Computed values

| compound | space group | functional | result |
|---|---|---|---|
| MgHoRbBr<sub>6</sub> | P-31c, no. 163 | r²SCAN+rVV10 | electron density of states mass 2.5 m_e; effective density of conduction states at 300 K 9.7e+19 per cm³; distance to the next conduction band 0.00 eV; hole mass 4.4 m_e; hole density of states mass 9.3 m_e; effective density of valence states at 300 K 7.1e+20 per cm³ |
| Sn2GeS4 | Cm | r²SCAN+rVV10 | electron density of states mass 1.2 m_e; effective density of conduction states at 300 K 3.3e+19 per cm³; distance to the next conduction band 0.49 eV; hole mass 0.27 m_e; hole density of states mass 0.41 m_e; effective density of valence states at 300 K 6.5e+18 per cm³ |
| Tl<sub>3</sub>SBr | C2/m, no. 12 | r²SCAN+rVV10 | electron density of states mass 1.6 m_e; effective density of conduction states at 300 K 4.9e+19 per cm³; distance to the next conduction band 0.32 eV; hole mass 0.44 m_e; hole density of states mass 0.67 m_e; effective density of valence states at 300 K 1.4e+19 per cm³ |
| RuKCs<sub>2</sub>F<sub>6</sub> | Fm-3m, no. 225 | r²SCAN | electron density of states mass 7.2 m_e; effective density of conduction states at 300 K 4.9e+20 per cm³; distance to the next conduction band of its spin 1.73 eV; distance to the conduction bottom of the other spin 1.58 eV; hole mass 28 m_e; hole density of states mass 22 m_e |
| BSeCl | C2/m, no. 12 | r²SCAN+rVV10 | electron density of states mass 2.4 m_e; effective density of conduction states at 300 K 9.5e+19 per cm³; distance to the next conduction band 0.66 eV; hole mass 1.1 m_e; hole density of states mass 3.2 m_e; effective density of valence states at 300 K 1.4e+20 per cm³ |
| K2BiMoO4(PO4) | Ibca | r²SCAN | electron density of states mass 3.2 m_e; effective density of conduction states at 300 K 1.4e+20 per cm³; distance to the next conduction band 0.00 eV; hole mass 2.5 m_e; hole density of states mass 10 m_e; effective density of valence states at 300 K 8.3e+20 per cm³ |
| K2PI5 | I4mm | r²SCAN+rVV10 | electron density of states mass 1.4 m_e; effective density of conduction states at 300 K 4.2e+19 per cm³; distance to the next conduction band 0.92 eV; hole mass 1.9 m_e; hole density of states mass 4.3 m_e; effective density of valence states at 300 K 2.2e+20 per cm³ |
| CaCs<sub>2</sub>Cl<sub>4</sub> | I4/mmm, no. 139 | r²SCAN+rVV10 | electron density of states mass 0.45 m_e; effective density of conduction states at 300 K 7.5e+18 per cm³; distance to the next conduction band 0.21 eV; hole mass 8.5 m_e; hole density of states mass 9.3 m_e; effective density of valence states at 300 K 7.1e+20 per cm³ |
| Ba<sub>3</sub>P<sub>14</sub> | P2<sub>1</sub>/c, no. 14 | r²SCAN | electron density of states mass 1.6 m_e; effective density of conduction states at 300 K 5e+19 per cm³; distance to the next conduction band 0.00 eV; hole mass 2.2 m_e; hole density of states mass 3.3 m_e; effective density of valence states at 300 K 1.5e+20 per cm³ |
| ZnLiP<sub>3</sub>O<sub>9</sub> | P2<sub>1</sub>2<sub>1</sub>2<sub>1</sub>, no. 19 | r²SCAN | electron density of states mass 0.52 m_e; effective density of conduction states at 300 K 9.4e+18 per cm³; distance to the next conduction band 1.36 eV; hole mass 12 m_e; hole density of states mass 14 m_e; effective density of valence states at 300 K 1.3e+21 per cm³ |
| NaAuSe2 | P21/c | r²SCAN | electron density of states mass 3.4 m_e; effective density of conduction states at 300 K 1.6e+20 per cm³; distance to the next conduction band 0.00 eV; hole mass 1.8 m_e; hole density of states mass 2.1 m_e; effective density of valence states at 300 K 7.8e+19 per cm³ |
| RhSe<sub>3</sub>O<sub>9</sub> | Cc, no. 9 | r²SCAN | electron density of states mass 9.4 m_e; effective density of conduction states at 300 K 7.3e+20 per cm³; distance to the next conduction band of its spin 0.00 eV; distance to the conduction bottom of the other spin 1.60 eV; hole mass 3.5 m_e; hole density of states mass 5.4 m_e |
| CoCaCl<sub>4</sub> | Cmcm, no. 63 | r²SCAN+U+rVV10 | electron density of states mass 15 m_e; effective density of conduction states at 300 K 1.5e+21 per cm³; distance to the next conduction band of its spin 0.00 eV; hole mass 5.1 m_e; hole density of states mass 7.6 m_e; effective density of valence states at 300 K 5.3e+20 per cm³ |
| C<sub>11</sub>H<sub>14</sub>N<sub>4</sub>O<sub>9</sub>Zn | P-1, no. 2 | r²SCAN+rVV10 | electron density of states mass 9.5 m_e; effective density of conduction states at 300 K 7.3e+20 per cm³; distance to the next conduction band 0.02 eV; hole density of states mass 17 m_e; effective density of valence states at 300 K 1.8e+21 per cm³; distance to the next valence band 0.06 eV |
| Tl<sub>2</sub>TaRb<sub>5</sub>As<sub>4</sub> | Pnma, no. 62 | r²SCAN+rVV10 | electron density of states mass 5.3 m_e; effective density of conduction states at 300 K 3.1e+20 per cm³; distance to the next conduction band 0.00 eV; hole mass 3.0 m_e; hole density of states mass 4.8 m_e; effective density of valence states at 300 K 2.6e+20 per cm³ |
| BaLaInS4 | P21/m | r²SCAN+rVV10 | electron density of states mass 0.59 m_e; effective density of conduction states at 300 K 1.1e+19 per cm³; distance to the next conduction band 0.98 eV; hole mass 0.79 m_e; hole density of states mass 1.6 m_e; effective density of valence states at 300 K 5.1e+19 per cm³ |
| C<sub>8</sub>H<sub>13</sub>NO<sub>3</sub>S | P2<sub>1</sub>, no. 4 | r²SCAN+rVV10 | electron density of states mass 4.3 m_e; effective density of conduction states at 300 K 2.2e+20 per cm³; distance to the next conduction band 0.00 eV; hole mass 5.0 m_e; hole density of states mass 7.6 m_e; effective density of valence states at 300 K 5.2e+20 per cm³ |
| UBa<sub>2</sub>Na<sub>2</sub>O<sub>2</sub>S<sub>4</sub> | P-1, no. 2 | r²SCAN | electron density of states mass 22 m_e; effective density of conduction states at 300 K 2.5e+21 per cm³; distance to the next conduction band 0.21 eV; hole mass 3.1 m_e; hole density of states mass 3.5 m_e; effective density of valence states at 300 K 1.7e+20 per cm³ |
| CuPbP<sub>2</sub>O<sub>7</sub> | P2<sub>1</sub>/c, no. 14 | r²SCAN | electron density of states mass 18 m_e; effective density of conduction states at 300 K 1.9e+21 per cm³; distance to the next conduction band of its spin 0.03 eV; hole mass 9.0 m_e; hole density of states mass 9.2 m_e; effective density of valence states at 300 K 7e+20 per cm³ |
| CeBr3Cl | Imma | r²SCAN+rVV10 | electron density of states mass 27 m_e; effective density of conduction states at 300 K 3.6e+21 per cm³; distance to the next conduction band 0.00 eV; hole mass 1.5 m_e; hole density of states mass 1.4 m_e; effective density of valence states at 300 K 4.2e+19 per cm³ |
| LaPrCu2O2S2 | P4mm | r²SCAN | electron density of states mass 0.86 m_e; effective density of conduction states at 300 K 2e+19 per cm³; distance to the next conduction band 0.06 eV; hole mass 1.3 m_e; hole density of states mass 2.7 m_e; effective density of valence states at 300 K 1.1e+20 per cm³ |
| Ba2PAt | R-3m | r²SCAN+rVV10 | electron density of states mass 1.1 m_e; effective density of conduction states at 300 K 3.1e+19 per cm³; distance to the next conduction band 1.60 eV; hole mass 7.1 m_e; hole density of states mass 12 m_e; effective density of valence states at 300 K 1.1e+21 per cm³ |
| C<sub>9</sub>H<sub>11</sub>N<sub>3</sub>O<sub>2</sub> | Cc, no. 9 | r²SCAN+rVV10 | electron density of states mass 15 m_e; effective density of conduction states at 300 K 1.5e+21 per cm³; distance to the next conduction band 0.00 eV; hole mass 17 m_e; hole density of states mass 14 m_e; effective density of valence states at 300 K 1.4e+21 per cm³ |
| Ga<sub>3</sub>AgK<sub>2</sub>F<sub>12</sub> | R-3m, no. 166 | r²SCAN | electron density of states mass 0.57 m_e; effective density of conduction states at 300 K 1.1e+19 per cm³; distance to the next conduction band 2.94 eV; hole density of states mass 37 m_e; effective density of valence states at 300 K 5.6e+21 per cm³; distance to the next valence band 0.00 eV |
| C<sub>13</sub>H<sub>17</sub>BO<sub>3</sub> | P-1, no. 2 | r²SCAN+rVV10 | electron density of states mass 9.4 m_e; effective density of conduction states at 300 K 7.2e+20 per cm³; distance to the next conduction band 0.06 eV; hole density of states mass 19 m_e; effective density of valence states at 300 K 2.1e+21 per cm³; distance to the next valence band 0.47 eV |
| Mg<sub>3</sub>BaGeN<sub>4</sub> | Cm, no. 8 | r²SCAN | electron density of states mass 0.62 m_e; effective density of conduction states at 300 K 1.2e+19 per cm³; distance to the next conduction band 0.91 eV; hole mass 2.1 m_e; hole density of states mass 4.2 m_e; effective density of valence states at 300 K 2.1e+20 per cm³ |
| SrHfAs<sub>2</sub>O<sub>8</sub> | C2/m, no. 12 | r²SCAN | electron density of states mass 1.5 m_e; effective density of conduction states at 300 K 4.8e+19 per cm³; distance to the next conduction band 0.80 eV; hole mass 4.8 m_e; hole density of states mass 7.4 m_e; effective density of valence states at 300 K 5.1e+20 per cm³ |
| Pu<sub>2</sub>LaCs<sub>3</sub>S<sub>6</sub> | C2/m, no. 12 | r²SCAN+rVV10 | electron density of states mass 7.4 m_e; effective density of conduction states at 300 K 5e+20 per cm³; distance to the next conduction band of its spin 0.01 eV; distance to the conduction bottom of the other spin 0.52 eV; hole mass 14 m_e; hole density of states mass 5.8 m_e |
| C<sub>5</sub>H<sub>4</sub>OS<sub>3</sub> | P2<sub>1</sub>/c, no. 14 | r²SCAN+rVV10 | electron density of states mass 9.2 m_e; effective density of conduction states at 300 K 7e+20 per cm³; distance to the next conduction band 0.00 eV; hole mass 20 m_e; hole density of states mass 17 m_e; effective density of valence states at 300 K 1.8e+21 per cm³ |
| RuNaKCl<sub>6</sub> | P-31c, no. 163 | r²SCAN+rVV10 | electron density of states mass 11 m_e; effective density of conduction states at 300 K 8.8e+20 per cm³; distance to the next conduction band of its spin 0.00 eV; hole mass 26 m_e; hole density of states mass 10 m_e; effective density of valence states at 300 K 7.9e+20 per cm³ |
| PuPbLi<sub>2</sub>S<sub>4</sub> | P2/m, no. 10 | r²SCAN | electron density of states mass 8.6 m_e; effective density of conduction states at 300 K 6.3e+20 per cm³; distance to the next conduction band of its spin 0.03 eV; hole mass 1.0 m_e; hole density of states mass 2.5 m_e; effective density of valence states at 300 K 9.8e+19 per cm³ |
| FeYbKO<sub>3</sub> | Cmcm, no. 63 | r²SCAN+U | electron density of states mass 13 m_e; effective density of conduction states at 300 K 1.2e+21 per cm³; distance to the next conduction band of its spin 0.00 eV; distance to the conduction bottom of the other spin 1.44 eV; hole mass 8.6 m_e; hole density of states mass 7.6 m_e |